DFT (r2SCAN) predicts that ordered Cd0.5Zn0.5S0.5Se0.5 (Pm) has a static dielectric constant of 9.4.